Calculated properties

crystal; system; functional; remark; min. Co-Co bond distance [Å]; largest bonded Co–Co distance [Å]; surface–adsorbate Co–Hf bond length [Å]
bare (0001)-oriented cobalt surface; "surface Co atom (bonded to 9 Co, and to Hf of the adsorbate; 0.1 Å below the adsorbate-free surface's top heavy atom) beside the adsorbed product of the step HfCl4 → HfCl3* + Cl*, areal coverage of 1.19 per square nanometer"; r2SCAN+rVV10; the product may have lower forms; 2.33; 2.48; 2.36